With ωB97X-D3(BJ), we obtain for gaseous SbCl3(NMe3)⁺ (doublet, in loosely held pieces, cation of: trichloro(trimethylamine)antimony) a Hirshfeld partial charge on antimony of 0.58 e, a charge on each chlorine atom by Hirshfeld partitioning of -0.15 e, a spin population (Hirshfeld) of the antimony atom of 0.00 and an integrated spin density on each Cl atom (Hirshfeld partitioning) of 0.00.
Calculations on gaseous SbCl3(SMe2)⁺ (doublet, in loosely held pieces, cation of: trichloro(dimethyl sulfide)antimony) with ωB97X-D3(BJ) yield a Hirshfeld partial charge on antimony of 0.60 e, a least positive chlorine partial atomic charge (Hirshfeld) of -0.13 e, a highest q_Hirshfeld among the Cl atoms of -0.12 e, a spin population (Hirshfeld) of the antimony atom of 0.01, a lowest Hirshfeld atomic spin density among the Cl atoms of 0.00 and a highest Hirshfeld spin population among the chlorine atoms of 0.12.